## Ta8Ge3C in P422
MACE-MPA-0 (machine-learned potential) results
volume: 16.0 Å³ per atom

## Li2GeSe2Te in Imm2, +1.5% biaxial strain in the (001) plane
DFT (PBEsol) results
remark: doubtful
mean electronic relative permittivity: 6.907
long-wavelength refractive index (mean over directions): 2.628

## GePb3 in I-42d
TASK results
density of states within about 0.2 eV of the Fermi level: 0.178 states/eV per atom

## LaH2I in R-3m
PET-OMAD-S+D3(BJ) (machine-learned potential) results
bulk modulus: 47 GPa

## ReHfSi in P-62m
DFT (PBEsol) results
phonon-limited resistivity at 300 K: 44.6 μΩ cm

## AcSBr in P4/nmm, +2.4% uniaxial strain along [001]
r²SCANh results
volume: 32.5 Å³ per atom

## Nb2WTaS8 in P3m1
r²SCAN+D3(BJ) results
density: 5.832 g/cm³
mean distance to the nearest neighbour: 2.452 Å
lattice constant a: 3.288 Å
lattice constant c: 24.55 Å
mean distance from the Nb site to its 6 nearest neighbours: 2.461 Å

## HfFeNiSi2 in I-4m2, -1.6% uniaxial strain along [001]
N12-SX results
density of states within about 0.2 eV of the Fermi level: 0.256 states/eV per atom